DFT results

Q: What does GFN1-xTB (tight binding) give for In4P3As (R3m)?
A: The volume is 26.9 Å³/atom.

Q: What does DFT-PBEsol give for AgAl3Bi2Se2 (P-4m2) (at 1 GPa)?
A: The volume is 27.4 Å³/atom.

Q: What does r2SCAN+D3(BJ) give for B2ClBr5 (Pm) (at 1 GPa)?
A: The volume is 27.0 Å³/atom.

Task: estimate the DFT-PBEsol result for CrRh5 (P4/mmm) (-1.2% uniaxial strain along [100]).
Answer: volume 13.1 Å³/atom

Task: estimate the DFT-r2SCAN result for SnGe5 (P21/m) (+1.5% biaxial strain in the (001) plane).
Answer: volume 25.4 Å³/atom

Task: estimate the DFT-PBEsol result for Pt3HgIn2 (P4/mmm) (+1.5% biaxial strain in the (001) plane).
Answer: volume 17.4 Å³/atom

Task: estimate the HSE12s result for Gd3AlO (P-4m2) (at 6 GPa).
Answer: volume 20.7 Å³/atom

Q: What does PET-MAD-S 1.6 (machine-learned potential) give for Pd8SbP2 (C2/m) (+0.75% biaxial strain in the (100) plane)?
A: The volume is 15.5 Å³/atom.